[PBEsol] Ge2Al2S5 (P-3m1), sheet, 1 layer (remark: doubtful: it includes the strain energy of another functional's geometry): E_f = -0.67 eV atom⁻¹
[rSCAN] ordered Sn0.25Ge0.75S0.25Se0.75 (Pm) (remark: doubtful: it includes the strain energy of another functional's geometry): E_f = -0.26 eV atom⁻¹